Calculations on interstitial hydrogen impurity at the interface between Ag(110) and GaAs(110) (2.2×10¹⁴ atoms/cm²) with HSE06 hybrid DFT (remark: another sort of site lies lower; an idealized interface; the same calculation in r2SCAN failed its lab check on Si and Ge) yield an electron barrier height of 0.95 eV and a Φ$_{Bp}$ of 0.40 eV.
With r²SCAN+rVV10, we obtain for V (110) grown on Zn$_{2}$SiO$_{4}$ (11-20) a shortest interatomic distance across the interface of 1.98 Å and an interfacial dipole shift of -0.93 eV.
Calculations on Im-3m Fe(110) on R3m GeTe(11-20) with r²SCAN+rVV10 with HSE06 band edges (remark: this method failed a lab check: a barrier's change between two metals on one substrate) yield an n-type Schottky barrier height of 0.75 eV.
Calculations on Pb(001) on Li-ended LiAlO2(101) (γ-LiAlO2 structure) with r²SCAN+rVV10 yield an equilibrium interface separation d$_{eq}$ of 2.13 Å.
Calculations on Sr-terminated SrHfO$_{3}$ (010) with a Na (110) overlayer with r²SCAN+rVV10 (remark: this method failed a lab check: a work of adhesion's change between two substrates) yield an ideal work of separation (W$_{sep}$) of 0.55 J/m^2, a metal–substrate work of adhesion W$_{a}$ (not exceeding 2σ_metal) of 0.53 J/m^2 and an equilibrium wetting angle θ$_{eq}$ of 0 degrees.
With r²SCAN with HSE06 band edges, we obtain for NiSi$_{2}$/β-Ga$_{2}$O$_{3}$ (100) (remark: this method failed its lab check) an n-type Schottky barrier height of 0.39 eV and a p-type Schottky barrier height of 3.80 eV.
Calculations on Zr$_{3}$V/amorphous HfO$_{2}$ with r2SCAN meta-GGA (remark: a learned potential made the glass) yield an electrode work function (WF) after interface cleavage of 3.470 eV and a work of separation W$_{sep}$ without relaxation of 3.530 J/m^2.
Calculations on the Si/Ge$_{0.8125}$Si$_{0.1875}$ heterojunction, pseudomorphic on Si(110) with HSE06 + SOC yield a conduction band offset ΔE$_{c}$ (positive if lower in Si) of 0.135 eV, a valence band offset ΔE$_{v}$ (positive if lower in Ge0.8125Si0.1875) of -0.876 eV, a theoretical energy gap of Si of 1.123 eV and a theoretical energy gap of Ge0.8125Si0.1875 of 0.381 eV.
Calculations on arsenene monolayer/Bi (0001) with r²SCAN+rVV10 with HSE06 band edges (remark: this method failed a lab check: a barrier's change between two contacts, against spectra) yield an n-type Schottky barrier height of 0.528 eV and a p-type Schottky barrier height of 1.577 eV.
With r²SCAN+rVV10 with HSE06 band edges, we obtain for a film of SrPd$_{2}$ (100) on MnS (100) (remark: this method failed a lab check: a barrier's change between two metals on one substrate) an n-type Schottky barrier height of 1.22 eV and a p-type Schottky barrier height of 1.59 eV.
With r²SCAN with HSE06 band edges, we obtain for AlIr/amorphous ZrO$_{2}$ (remark: a learned potential made the glass; doubtful) a p-type Schottky barrier height of 3.815 eV.
Calculations on YIn$_{3}$/6H-SiC (000-1) with r²SCAN with HSE06 band edges (remark: this method failed its lab check) yield an n-type Schottky barrier height of 2.59 eV and a p-type Schottky barrier height of 0.32 eV.
With r²SCAN+rVV10, we obtain for Te$_{2}$SO$_{7}$ (110) grown on PbO (100) a separation work of 0.30 J/m^2, a shortest interatomic distance across the interface of 3.05 Å and an interfacial dipole shift of 0.75 eV.
Calculations on crystalline Nb$_{3}$TiN$_{4}$/amorphous HfO$_{2}$, with 2 interfacial O atoms per nm² with r2SCAN meta-GGA (remark: a learned potential made the glass; this method failed its lab check) yield a Φ$_{m}$,eff of 4.433 eV.
With r²SCAN+rVV10 with HSE06 band edges, we obtain for Ba$_{3}$MgNb$_{2}$O$_{9}$ (0001) with a CaPtF$_{6}$ (01-12) overlayer a valence band offset ΔE$_{v}$ (positive if lower in Ba$_{3}$MgNb$_{2}$O$_{9}$) of -2.64 eV and a conduction band offset ΔE$_{c}$ (positive if lower in Ba$_{3}$MgNb$_{2}$O$_{9}$) of -2.25 eV.
Calculations on monolayer MoSe2 on NiAl(110) with r²SCAN+rVV10 with HSE06 band edges (remark: this method failed a lab check: a barrier's change between two contacts, against spectra) yield an n-type Schottky barrier height of 0.678 eV and a p-type Schottky barrier height of 1.128 eV.
Calculations on AlGa$_{3}$N$_{4}$ (010) [wurtzite (11-20)] grown on ZnO (11-20) with r²SCAN+rVV10 yield a separation work of 3.58 J/m^2, a shortest interatomic distance across the interface of 1.83 Å and an interfacial dipole shift of 0.13 eV.
With r2SCAN meta-GGA, we obtain for ZrMo2 on BP(001) an interface energy of 0.43 J/m^2.
Calculations on F-43m BAs(110) on Pbam PbZrO3(100) with r²SCAN+rVV10 with HSE06 band edges yield a valence band offset ΔE$_{v}$ (positive if lower in PbZrO$_{3}$) of 0.63 eV and a conduction band offset ΔE$_{c}$ (positive if lower in PbZrO$_{3}$) of -1.15 eV.
With r²SCAN with HSE06 band edges, we obtain for Ni$_{5}$Ga$_{3}$/AlN (10-10) (remark: this method failed its lab check) an n-type Schottky barrier height of 2.63 eV and a p-type Schottky barrier height of 2.97 eV.
With r²SCAN+rVV10, we obtain for SrTl (100) grown on Ni$_{3}$P (110) a separation work of 2.02 J/m^2, a shortest interatomic distance across the interface of 2.79 Å and a contact potential difference of -2.20 eV.
When the interface of AlP with GaP (zincblende) is measured, the valence band offset is 0.55 eV (GaP's edge is the higher). With HSE06 + SOC, we obtain for the GaP/AlP heterojunction, pseudomorphic on Al$_{0.0625}$Ga$_{0.9375}$P(001) a conduction band offset ΔE$_{c}$ (positive if lower in GaP) of -0.605 eV, a valence band offset ΔE$_{v}$ (positive if lower in AlP) of 0.600 eV, a theoretical energy gap of GaP of 2.213 eV and a theoretical energy gap of AlP of 2.208 eV.
Calculations on largely disordered Cd$_{3}$Ir/amorphous ZrO$_{2}$, with 4.5 interfacial O atoms per nm² with r2SCAN meta-GGA (remark: a learned potential made the glass; this method failed its lab check) yield a Φ$_{m}$,eff of 4.830 eV.
Calculations on Ni$_{2}$B (101) with an Al$_{3}$Sc (111) overlayer with r²SCAN+rVV10 yield an equilibrium interface separation d$_{eq}$ of 1.62 Å.